| Compound | Case | Theory | Remark | Result |
|---|---|---|---|---|
| dysprosium-doped ZrO₂, monoclinic P21/c polymorph, 12.5% cation-site substitution, 3.12% of O sites vacant as compensation | cell and ions relaxed to zero stress, single Zr₂₈Dy₄O₆₂ SQS cell | HSE06 | not checked against measurements; 4f levels left out | calculated bandgap energy (counting any defect levels) 5.15 eV |
| decomposition of adsorbed SiH₂OH to adsorbed SiH₂ and adsorbed OH on the Ru(0001) surface | - | harmonic transition-state theory on rev-vdW-DF2 | this method missed its lab check on barriers; the barrier may be far too high, as the path may not begin at the reactant's lowest pose | log10 of the reverse rate coefficient in s⁻¹ per surface site at 300 °C, for unit coverages of the reacting species 8.5 |